Simulation summary

r2SCAN+U predicts that triclinic MgV₄O₈F₄ (P1) has a field gradient Vzz (Mg) of 1.05 ×10²¹ V/m², a field gradient's asymmetry (Mg) of 0.28, a quadrupole coupling size (Mg) of 5.07 MHz and a highest NQR line (Mg) of 1.50 MHz. r²SCAN gives monoclinic CaV₂O₆ (C2/m) a field gradient Vzz (Ca) of 2.05 ×10²¹ V/m², a field gradient's asymmetry (Ca) of 0.16, a quadrupole coupling size (Ca) of 2.02 MHz, a highest NQR line (Ca) of 0.432 MHz, a field gradient Vzz (V) of 2.76 ×10²¹ V/m² and a field gradient's asymmetry (V) of 0.28. r²SCAN predicts that tetragonal La₅Ru₂Ga (I4/mcm) has a field gradient Vzz (Ru) of -3.51 ×10²¹ V/m², a field gradient's asymmetry (Ru) of 0.20, a quadrupole coupling size (Ru) of 39.0 MHz, a highest NQR line (Ru) of 11.6 MHz, a field gradient Vzz (Ga) of -3.07 ×10²¹ V/m² and a field gradient's asymmetry (Ga) of 0.00. r²SCAN gives monoclinic Na₂Hg₂IrO₆ (C2/m) a field gradient Vzz (Na) of 0.67 ×10²¹ V/m², a field gradient's asymmetry (Na) of 0.02, a quadrupole coupling size (Na) of 1.69 MHz and a highest NQR line (Na) of 0.845 MHz. r2SCAN+rVV10 gives tetragonal BaCuAl (P4/nmm) a field gradient Vzz (Ba) of -2.37 ×10²¹ V/m², a field gradient's asymmetry (Ba) of 0.00, a quadrupole coupling size (Ba) of 13.5 MHz, a highest NQR line (Ba) of 6.75 MHz, a field gradient Vzz (Cu) of 1.79 ×10²¹ V/m² and a field gradient's asymmetry (Cu) of 0.00. r²SCAN predicts that Zr2Ni3Ir3 (Pmmm) has a field gradient Vzz (Zr) of 2.40 ×10²¹ V/m², a field gradient's asymmetry (Zr) of 0.74, a quadrupole coupling size (Zr) of 10.2 MHz and a highest NQR line (Zr) of 2.82 MHz. r²SCAN gives trigonal Ca₃Pd₂Zn₂P₄ (P-3m1) a field gradient Vzz (Zn) of 0.87 ×10²¹ V/m², a field gradient's asymmetry (Zn) of 0.00, a quadrupole coupling size (Zn) of 2.58 MHz and a highest NQR line (Zn) of 0.773 MHz. r²SCAN gives hexagonal SrNiAl₉ (P6₃/mmc) a field gradient Vzz (Sr) of -1.43 ×10²¹ V/m², a field gradient's asymmetry (Sr) of 0.00, a quadrupole coupling size (Sr) of 10.5 MHz and a highest NQR line (Sr) of 1.75 MHz. r2SCAN+U predicts that triclinic CaCuP₂O₇ (P-1) has a field gradient Vzz (Ca) of 2.63 ×10²¹ V/m², a field gradient's asymmetry (Ca) of 0.79, a quadrupole coupling size (Ca) of 2.59 MHz, a highest NQR line (Ca) of 0.519 MHz, a field gradient Vzz (Cu) of -18.0 ×10²¹ V/m² and a field gradient's asymmetry (Cu) of 0.11. r²SCAN gives tetragonal Rh₄Ga₃Si (I4/mmm) a field gradient Vzz (Rh) of 2.82 ×10²¹ V/m², a field gradient's asymmetry (Rh) of 0.48, a field gradient Vzz (Si) of -0.86 ×10²¹ V/m² and a field gradient's asymmetry (Si) of 0.00. r2SCAN+U predicts that monoclinic SrLaCuSbO₆ (Pc) has a field gradient Vzz (Sb) of -7.96 ×10²¹ V/m², a field gradient's asymmetry (Sb) of 0.20, a quadrupole coupling size (Sb) of 104 MHz and a highest NQR line (Sb) of 31.1 MHz. r²SCAN gives tetragonal PdPt₇Bi₂Sb₂ (I4/mmm) a field gradient Vzz (Pd) of -5.42 ×10²¹ V/m², a field gradient's asymmetry (Pd) of 0.00, a quadrupole coupling size (Pd) of 86.4 MHz, a highest NQR line (Pd) of 25.9 MHz, a field gradient Vzz (Bi) of -13.3 ×10²¹ V/m² and a field gradient's asymmetry (Bi) of 0.00. r2SCAN+rVV10 predicts that triclinic C₂₀H₂₀N₂O₈ (P-1) has a field gradient Vzz (N) of -2.51 ×10²¹ V/m², a field gradient's asymmetry (N) of 0.91, a quadrupole coupling size (N) of 1.24 MHz and a highest NQR line (N) of 1.21 MHz. r2SCAN+rVV10 predicts that triclinic Tl₂UBr₆ (P-1) has a field gradient Vzz (Tl) of -3.86 ×10²¹ V/m² and a field gradient's asymmetry (Tl) of 0.62. r²SCAN predicts that tetragonal TiNi₂Ru (P4/mmm) has a field gradient Vzz (Ti) of 1.28 ×10²¹ V/m², a field gradient's asymmetry (Ti) of 0.00, a quadrupole coupling size (Ti) of 7.62 MHz, a highest NQR line (Ti) of 1.63 MHz, a field gradient Vzz (Ni) of 2.14 ×10²¹ V/m² and a field gradient's asymmetry (Ni) of 0.17. r²SCAN predicts that Mn3Pt12Sn (P4/mmm) has a field gradient Vzz (Sn) of 1.97 ×10²¹ V/m² and a field gradient's asymmetry (Sn) of 0.00.